Computed values

first intermediate in the aqueous cleavage of the Si-Si bond of SiF3-SiH3 (a cluster model of silicon) by water (helped by NH3), 3 further explicit waters, etchant at 1 mol/L, associative path; at this point: adduct; ωB97M-V/SMD//B3LYP-D4; Si-Si WBO (bond to leaving group) 0.89; IAO charge on the central Si atom 1.62 e; leaving-silicon IAO charge 0.28 e; Si-O Wiberg bond order (new bond) 0.72
the intermediate in the aqueous cleavage of the Si-Si bond of SiF3-SiH2BH3⁻ (a cluster model of boron-doped silicon) by water, 3 further explicit waters, in pure water, associative path; at this point: adduct; ωB97M-V/SMD//B3LYP-D4; Si-Si WBO (bond to leaving group) 0.91; IAO charge on the central Si atom 1.60 e; leaving-silicon IAO charge 0.24 e; Si-O Wiberg bond order (new bond) 0.64
the second transition state in the aqueous oxidation of the Si-Si bond of SiF3-SiH2BH3⁻ (a cluster model of boron-doped silicon) by HO2⁻, 3 further explicit waters, etchant at 1 mol/L, multistep oxidation; at this point: Si-O forms, Si-Si breaks, O-O breaks and H transfer; ωB97M-V/SMD//B3LYP-D4 (remark: continuum solvation is poor at so high a charge); Si-Si WBO (bond to leaving group) 0.68; IAO charge on the central Si atom 1.69 e; leaving-silicon IAO charge 0.31 e
the first transition state in the aqueous oxidation of the Si-Si bond of SiH(OH)-Si on an edge of a ten-atom cage cut from silicon and capped with H, as on a (100) face (a cluster model of silicon) by H2O2 with F⁻, 3 further explicit waters, etchant at 1 mol/L, its parts already together, multistep oxidation; at this point: Si-O forms and 2 H transfers; ωB97M-V/SMD//B3LYP-D4; Si-Si WBO (bond to leaving group) 0.93; IAO charge on the central Si atom 0.78 e; leaving-silicon IAO charge 0.00 e; WBI(Si–O, forming) 0.30
first intermediate in the aqueous cleavage of the Si-Si bond of SiH(SiH3)(OH)-SiH3 (a cluster model of silicon) by OH⁻ with N(CH3)4⁺, 3 further explicit waters, etchant at 1 mol/L, its parts already together, associative path; at this point: adduct; ωB97M-V/SMD//B3LYP-D4; Si-Si WBO (bond to leaving group) 0.94; IAO charge on the central Si atom 0.74 e; leaving-silicon IAO charge 0.32 e